Calculated properties

Eu₂InBi₅ (I4/mmm); r2SCAN meta-GGA (remark: not the ground state); density of states N(E) averaged over approximately EF ± 0.2 eV 0.679 states/eV per atom; spin polarization near the Fermi level 23.00 %; VRH shear modulus G 12.41 GPa; VRH-averaged elastic modulus E 34.16 GPa; elastic constant C11 68.56 GPa; elastic constant C12 30.12 GPa
Ag₃CuAl₂ (Amm2); AM05; density of states N(E) averaged over approximately EF ± 0.2 eV 0.256 states/eV per atom
AlPbTe₃ (P-31m); rev-vdW-DF2; density of states N(E) averaged over approximately EF ± 0.2 eV 0.696 states/eV per atom
UPdGa (P-62m); optB88-vdW+SOC; density of states N(E) averaged over approximately EF ± 0.2 eV 1.646 states/eV per atom; max. atomic spin moment ms 1.726 Bohr magnetons; magnitude of the largest atomic orbital magnetic moment 1.918 Bohr magnetons
La4GeAsSe2 (P2/m); PBEsol+SOC; density of states N(E) averaged over approximately EF ± 0.2 eV 0.303 states/eV per atom
InSb3Se2Te4 (Imm2); HSE06 hybrid DFT; density of states N(E) averaged over approximately EF ± 0.2 eV 0.381 states/eV per atom
Rh₄Cu₂In₂BC (I4/mmm); vdW-DF-C09; density of states N(E) averaged over approximately EF ± 0.2 eV 0.342 states/eV per atom
D019 Ni₃In; BEEF-vdW; density of states N(E) averaged over approximately EF ± 0.2 eV 1.084 states/eV per atom; spin polarization near the Fermi level -44.12 %; max. atomic spin moment ms 0.177 Bohr magnetons